When MnBeTe₂ (Cm) is calculated with MACE-MPA-0 (machine-learned potential) (remark: not the ground state; doubtful: the cell and its end members may not have kept one structure), the energy relative to the composition-weighted average of BeTe and MnTe in their F4̄3m forms is 53.28 meV per atom.